DFT results

Within hybrid DFT (HSE06), a Ca-for-Al substitution next to a Ge-for-Al substitution in α-aluminum oxide (R-3c) (charge +2, spin 1, about C1 symmetry, nucleus: Ca with 6 O at 2.07 to 2.35 Å, part of the defect, 4.13 Å from the atom with the most spin) (remark: the isotropic part lacks core polarization) is found to have a ⁴³Ca hyperfine tensor eigenvalue of smallest absolute value of -9.45 MHz, a Ca-43 hyperfine principal value with the intermediate modulus of -12.2 MHz and a largest principal ⁴³Ca hyperfine interaction constant by absolute value of -15.9 MHz.